Crystal  Space group  Functional  Remark  Result
rubidium zinc indium fluoride (RbZn2In2F7)  R32, no. 155  r2SCAN  -  absolute value of eQV_zz/h at the zinc nucleus 11.7 MHz; position of the highest-frequency peak in the zinc NQR spectrum 3.50 MHz; Vzz(In) -12.3 ×10²¹ V/m²; In-site field-gradient asymmetry parameter 0.00; absolute value of eQV_zz/h at the indium nucleus 230 MHz; position of the highest-frequency peak in the indium NQR spectrum 38.3 MHz
rubidium calcium indium bromide (RbCaInBr6)  P-31c, no. 163  r2SCAN+rVV10 shifted to the HSE06 gap  -  absorption threshold for vertical transitions at α = 1 μm⁻¹ 4.24 eV; calculated excess of the optical onset over the energy gap 0.12 eV; absorption threshold for vertical transitions at α = 10 μm⁻¹ 4.45 eV; 589 nm absorption coefficient due to k-conserving transitions 0.00 per μm; ideal PCE at 0.5 μm absorber thickness (direct transitions only) 0.0 %
barium gallium aluminum silicide (BaGa2AlSi)  Imm2, no. 44  r2SCAN  metallic, and in good metals electrons carry most of the heat  bulk/shear modulus ratio 1.45; longitudinal sound velocity vL 4.74 km s⁻¹; speed of sound (transverse waves) 2.84 km s⁻¹; Debye-averaged speed of sound 3.14 km s⁻¹; TD 334 K; minimum lattice thermal conductivity κ_min 0.74 W/mK
Sc2HfSe4  C2/m  r2SCAN  -  absolute value of eQV_zz/h at the hafnium nucleus 1592 MHz; position of the highest-frequency peak in the hafnium NQR spectrum 329 MHz
Y6Pd5Sn intermetallic  Cmmm, no. 65  r2SCAN  -  ε″ (interband, 0.5 eV) 75; ε″ (interband, 0.75 eV) 45; ε″ (interband, 1 eV) 27; ε″ (interband, 1.25 eV) 16; ε″ (interband, 1.5 eV) 11; ε″ (interband, 2 eV) 8.8
C18H42O2OsP2  P-1  r2SCAN+rVV10  -  cohesive energy Ec including the spin-orbit interaction 4.17 eV atom⁻¹
rubidium terbium telluride (RbTbTe4)  P4/nbm, no. 125  r2SCAN+rVV10 shifted to the HSE06 gap  -  n(0) 3.00; ion-clamped dielectric constant 9.03; refractive index at 589 nm 4.08; long-wavelength Δn 0.879; birefringence value (Δn) at λ = 589 nm 2.050; absorption threshold for vertical transitions at α = 1 μm⁻¹ 1.91 eV
C22H19CuN3O5S  P1, no. 1  r2SCAN+rVV10  -  ΔE to next VB (same spin) 0.32 eV; magnitude of the VBM offset between spin channels 0.15 eV